Calculated properties

DFT (r2SCAN) run on BaVN2 (space group Cmce), (010) surface, ending in Ba over N finished: work function φ = 1.99 eV